DFT results

* MgHf3N4(10-10) surface [P6_3/mmc, no. 194]: RPBE ΔE_H (RPBE) -0.80 eV
* La6Nb5SiO24 [P-1, no. 2]: hybrid DFT (HSE06) computed band gap E_g 1.97 eV
* CaCu4Zn5In2(101) surface [P4/mbm, no. 127]: DFT (r2SCAN) surface formation energy 1.07 J/m^2
* palladium disulfide [C2/c, no. 15]: r²SCAN+rVV10 formation energy per atom -0.32 eV atom⁻¹ [experiment: PdS2 (Pbca): formation enthalpy = -81.2 kJ/mol (298 K)]
* beta-lithium orthovanadate: r²SCAN+rVV10 mass per unit volume 2.73 g cm⁻³, ΔE vs. competing phases -151 meV/atom, crystal binding energy relative to isolated atoms 5.22 eV atom⁻¹
* Ba3SnS [Pnma], interstitial H: r²SCAN+rVV10, against HSE06's band edges depth of the donor charge transition level from the CBM 0.73 eV, acceptor charge transition level referenced to the VBM 0.34 eV, deepest defect level measured from the nearest band edge 0.34 eV, ΔE_form(H_i, q = +1) at the VBM 0.24 eV
* orthorhombic GeS [Pnma]: r²SCAN+D4 mass per unit volume 4.09 g cm⁻³, ΔE vs. competing phases 16 meV/atom [experiment: density = 4.24 g/cm³ (orthorhombic, single crystal, calculated from X-ray cell)]
* Mg3GeTa6O20 [Cmm2, no. 35]: hybrid DFT (HSE06) volume per atom 11.2 Å^3/atom
* GdIn16CrAs6Se36 [P1, no. 1]: r²SCAN+rVV10 (remark: the magnetic order is undecided) magnetic moment per atom 0.17 Bohr magnetons per atom
* TeO2F2 [P2_1/c, no. 14]: DFT (r2SCAN) mass per unit volume 5.08 g cm⁻³, ΔE vs. competing phases -5 meV/atom, crystal binding energy relative to isolated atoms 3.47 eV atom⁻¹
* AgGaSi3H2Cl3 [P-1, no. 2]: hybrid DFT (HSE06) computed min. direct gap 3.05 eV
* TiV3Pt8(010) surface [Amm2, no. 38]: DFT (r2SCAN) work function Φ 4.89 eV
* PZO [Amm2, no. 38]: DFT (r2SCAN) magnetic moment per atom 0.00 Bohr magnetons per atom
* zinc thiogallate [Fd-3m, no. 227]: DFT (r2SCAN) volume per atom 18.6 Å^3/atom
* Mn2Al3Si [P4mm, no. 99]: DFT (r2SCAN) volume per atom 12.9 Å^3/atom
* Li2Pd2Be [Immm], (001) surface: DFT (r2SCAN) work function Φ 2.59 eV
* sodium bismuthate [Pnma, no. 62]: hybrid DFT (HSE06) computed band gap E_g 1.48 eV [experiment: NaBiO3 (R-3): band gap = 2.53 eV]
* Ru16B16H [P-6m2, no. 187], spin-unpolarized: DFT (r2SCAN) volume per atom 9.8 Å^3/atom
* Ta4MnSi3 [I4/mcm]: DFT (r2SCAN) mass per unit volume 11.86 g cm⁻³, ΔE vs. competing phases 19 meV/atom, crystal binding energy relative to isolated atoms 6.74 eV atom⁻¹, total DOS at the Fermi energy 0.31 per eV per atom
* PrPdGa2 [Cmcm]: DFT (r2SCAN) modulus of elasticity in shear 41 GPa, elastic modulus (E) 107 GPa
* MnSi62S [R3m, no. 160]: DFT (r2SCAN) mass per unit volume 2.35 g cm⁻³, ΔE vs. competing phases 58 meV/atom, crystal binding energy relative to isolated atoms 4.60 eV atom⁻¹
* Bi2MgTe4 [R-3m, no. 166]: r²SCAN+rVV10 magnetic moment per atom 0.00 Bohr magnetons per atom
* CsSc3Zr4N8 [P2/m]: r²SCAN+rVV10 volume per atom 13.0 Å^3/atom
* Rh2AlGe(102) surface [P4/mmm, no. 123]: DFT (r2SCAN) work function Φ 4.86 eV